Simulation summary

* Mn2InAl (P4/mmm): MACE-MPA-0 (machine-learned potential) compression modulus 110 GPa
* TiNi5As (P4/mmm): PET-OMat-S (machine-learned potential) compression modulus 171 GPa
* Fe2CoNi4 (Imm2): PET-OMat-S (machine-learned potential) compression modulus 175 GPa
* Co4Ga3Al (R-3m): DFT-PBEsol compression modulus 200 GPa
* NbGa12 (Im-3): DFT-PBEsol compression modulus 78 GPa
* Nb8Ni3Pt (C2/m): DFT-r2SCAN compression modulus 197 GPa
* germanium phosphide (P-3m1): optB88-vdW compression modulus 37 GPa
* Mg4La2PtLi (Amm2): DFT-r2SCAN compression modulus 45 GPa
* CoSc2O (R-3m): DFT-r2SCAN compression modulus 138 GPa
* Fe4Pt3Mn (Pmmm): DFT-PBEsol compression modulus 182 GPa
* Au2AlGaO4 (R-3m): DFT-PBEsol compression modulus 183 GPa
* Pd4Mn5 (Immm): DFT-PBEsol (remark: not the ground state) compression modulus 124 GPa